Computed values

Within r2SCAN+rVV10, CaSbAs (space group Cmcm) is found to have a mean Bader basin volume V_Bader of Ca of 14.3 Å³, a mean Bader basin volume V_Bader of Sb of 32.6 Å³ and a mean Bader basin volume V_Bader of As of 29.6 Å³.
TaFe2B2 (space group P21/m) was studied in r2SCAN, where its mean Bader basin volume V_Bader of Ta equals 12.2 Å³, its mean Bader basin volume V_Bader of Fe equals 10.1 Å³ and its mean Bader basin volume V_Bader of B equals 8.6 Å³.
Within r2SCAN, La3Co4Sn4 (space group I-43m) is found to have a mean Bader basin volume V_Bader of La of 24.2 Å³, a mean Bader basin volume V_Bader of Co of 15.1 Å³ and a mean Bader basin volume V_Bader of Sn of 28.0 Å³.
CsK2Au3 (space group P4/mmm) was studied in r2SCAN, where its mean Bader basin volume V_Bader of Cs equals 35.0 Å³, its mean Bader basin volume V_Bader of K equals 20.5 Å³ and its mean Bader basin volume V_Bader of Au equals 40.3 Å³.
BiCd2O2(PO4) (space group Cmc21) was studied in r2SCAN, where its mean Bader basin volume V_Bader of Bi equals 19.9 Å³, its mean Bader basin volume V_Bader of Cd equals 14.6 Å³, its mean Bader basin volume V_Bader of P equals 2.9 Å³ and its mean Bader basin volume V_Bader of O equals 14.0 Å³.
CsVF5 (space group C2/c) was studied in r2SCAN+U, where its mean Bader basin volume V_Bader of Cs equals 34.2 Å³, its mean Bader basin volume V_Bader of V equals 6.6 Å³ and its mean Bader basin volume V_Bader of F equals 16.0 Å³.
Zr6NbZn (space group Fmmm) was studied in r2SCAN, where its mean Bader basin volume V_Bader of Zr equals 20.5 Å³, its mean Bader basin volume V_Bader of Nb equals 26.1 Å³ and its mean Bader basin volume V_Bader of Zn equals 21.2 Å³.
C11H11N5O7 (space group Cc) was studied in r2SCAN+rVV10, where its mean Bader basin volume V_Bader of C equals 9.1 Å³, its mean Bader basin volume V_Bader of H equals 5.4 Å³, its mean Bader basin volume V_Bader of O equals 15.7 Å³ and its mean Bader basin volume V_Bader of N equals 9.0 Å³.